Simulation summary

Q: What does DFT (r2SCAN) give for Ga4 In20 Pd1 Rh11 Te4 [Amm2, #38]?
A: The mean atomic volume is 20.3 Å³ per atom.

Task: estimate the DFT (r2SCAN) result for Hf8CN4 [R-3m].
Answer: mean atomic volume 14.4 Å³ per atom